Computed values

HSE06 ΔSCF on r2SCAN+rVV10 geometries predicts that a surface Hf atom (bonded to 6 O; 0.9 Å below the adsorbate-free surface's top heavy atom) beside reacted BF3 (split into BF2 (on Hf and O) and F (on Hf)) on HfO2(001) (monoclinic, clean surface) (coverage = 0.95/nm2) (remark: its lab check passed, but had no case like this; the surface is metastable, as it has a lower form; other products may be lower; less sure for a transition metal in a compound) has a Hf 4f7/2 core-level shift with respect to the substrate line of 0.16 eV.